SnGeSe2 (Pmc2_1, #26), 2D sheet, 2-layer-thick film / LDA (remark: doubtful) / electron affinity (EA) 4.3 eV
InGaS3 (Cm), (010) surface, 7.7 Å film / PBE+D3 / electron affinity (EA) 4.4 eV
silicon-I(0 0 1) surface, 5.4 Å thick hydrogen-passivated film / HSE06 / electron affinity (EA) 3.1 eV
Cd2BaP2(10-11) surface (P-3m1, #164), 6.9 Å thick film / LAK / electron affinity (EA) 2.1 eV
Sn5MgO6 (Pm, #6), 2D sheet, thickness 1 layer / LDA (remark: doubtful) / electron affinity (EA) 2.5 eV
GeSb2Te4 (R3m), sheet, 1 layer / rev-vdW-DF2 (remark: doubtful) / electron affinity (EA) 4.4 eV
Al5PAs4(1 0 0) surface (I-4, #82), 4.5 Å thick film / LDA / electron affinity (EA) 5.0 eV
AlGaInAs3(11-20) surface (P3m1, #156), 4.1 Å thick film / PBEsol / electron affinity (EA) 3.7 eV
wurtzite zinc sulfide(10-10) surface, 16.4 Å thick film / HSE06@PBE / electron affinity (EA) 3.3 eV; vs expt.: ZnS (cubic, F-43m): electron affinity 3.9 eV (298 K)
BiSbTe3 (C2/m, #12), 2D sheet, thickness 1 layer / PBEsol+D3 / electron affinity (EA) 4.1 eV
BiSbSeTe2, 2D sheet / r2SCAN+rVV10 / electron affinity (EA) 4.5 eV
CuNaSe(1 0 0) surface (P4/nmm, #129), 6.0 Å thick film / r²SCAN / electron affinity (EA) 2.9 eV
copper(I) iodide (CuI) (P3m1, #156), 2D sheet, thickness 1 layer / PBEsol+D3(BJ) / electron affinity (EA) 2.7 eV; vs expt.: CuI (F-43m): electron affinity 2.1 eV
rock-salt zinc oxide(0 0 1) surface, 10.7 Å thick film / PBEsol / electron affinity (EA) 4.4 eV; vs expt.: ZnO (wurtzite, P63mc): electron affinity 4.35 eV
SnPbSe2, sheet / PBE / electron affinity (EA) 3.1 eV
K2BrI (P4/mmm), (110) surface, 14.8 Å film / PBE+rVV10L / electron affinity (EA) 2.1 eV
zinc-blende aluminum phosphide(1 1 0) surface, 3.9 Å thick film / r2SCAN+D3(BJ) / electron affinity (EA) 3.7 eV
WZ aluminum arsenide(11-20) surface, 4.0 Å thick film / RPBE+D3 / electron affinity (EA) 3.6 eV; vs expt.: AlAs (zincblende, F-43m): electron affinity 3.5 eV (298 K)
GaInSe2 (P-3m1, #164), 2D sheet, 3-layer-thick film / LDA (remark: doubtful) / electron affinity (EA) 4.9 eV
vacancy-ordered double perovskite cesium tin(IV) iodide(1 1 1) surface, 13.9 Å thick film / revPBE+D3(BJ) / electron affinity (EA) 5.2 eV
ZnBeO2(11-20) surface (P3m1, #156), 4.5 Å thick film / PBE / electron affinity (EA) 3.5 eV
Cd2STe (P3m1), (11-20) surface, 6.5 Å film / LDA / electron affinity (EA) 4.1 eV
SnGeSSe (P21/m), sheet, 1 layer / rev-vdW-DF2 / electron affinity (EA) 4.0 eV
Ca3CdO4 (P4/mmm), (110) surface, 7.1 Å film / r²SCAN / electron affinity (EA) 1.9 eV
Hg5SSe2Te2(11-20) surface (R3m, #160), 8.8 Å thick film / PBE / electron affinity (EA) 4.3 eV
GaAlS3 (C2/m), (010) surface, 7.2 Å film / PW91 / electron affinity (EA) 4.1 eV
marcasite-type FeSe2 (Pnnm), (010) surface, 17.4 Å film / r²SCAN (remark: doubtful) / electron affinity (EA) 4.9 eV
In5P3Sb2 (Imm2), (100) surface, 8.6 Å film / PBEsol+D3(BJ) / electron affinity (EA) 3.7 eV
cubic gallium nitride(1 1 0) surface, 6.4 Å thick film / PBE / electron affinity (EA) 4.2 eV; vs expt.: GaN (wurtzite, P63mc): electron affinity 4.1 eV (298 K)
BiSb3S6, sheet / PBE+D3(BJ) (remark: doubtful) / electron affinity (EA) 4.4 eV
Ga2AlAs3 (Imm2), (100) surface, 10.1 Å film / rSCAN / electron affinity (EA) 4.3 eV
indium monosulfide (InS) (R3m, #160), 2D sheet, 4-layer-thick film / LAK (remark: doubtful) / electron affinity (EA) 4.4 eV